Calculated properties

crystal & system & method & remark & result \\
\hline
(101) surface of α-cristobalite SiO2 with a single-silanol density of 4.9 nm⁻² & etch step (*NH)SiF3 + HF(g) → *NH2 + SiF4(g) (HF breaking the last Si-N back bond), 1.63 nm² cell & rev-vdW-DF2//r2SCAN+rVV10 & not checked against measurements; the reference surface relaxed to a lower form & initial-state adsorption energy E_ad (negative for binding) -0.57 eV; reaction energy ΔE_r (free reactants → free products) -0.38 eV; reaction energy E_rxn (separated reactants to separated products, best of the sites sampled) -0.54 eV; reaction energy ΔE_r (free reactants to adsorbed products, desorption excluded) -0.61 eV; energy required to desorb the volatile reaction product 0.23 eV \\
Ge(100) (2×1) dimer surface, one SH and one H per dimer, SH on the same-side atom of successive dimers & reaction S-H* + ZnEt2 → S-ZnEt* + C2H6 (first ligand exchange), 1.28 nm² cell & rev-vdW-DF2//r2SCAN+rVV10 & not checked against measurements & pre-reaction adsorption energy, negative when bound -0.53 eV; net reaction energy including product desorption, from separated reactants to separated products -1.64 eV; E_rxn at the most stable site found (separated products vs. separated reactants) -1.75 eV; E(adsorbed products) − E(separated reactants), before desorption -1.83 eV; energy needed to release the adsorbed product into the gas phase 0.20 eV \\
hydrogen-terminated silicon (110) with one Si-H bond per top-layer atom & etch step Br2(g) → Br (on a further Si) + Br (on the site's own Si), with the surface's Si-Si parted, and Si-H formed (the first reaction of Br2 near the Si-H end group's bond of (*Si)(*SiH)2SiH), 1.25 nm² cell & RPBE//r2SCAN+rVV10 & not checked against measurements & initial-state adsorption energy E_ad (negative for binding) -0.01 eV; ΔE (separated reactants → product) 0.08 eV \\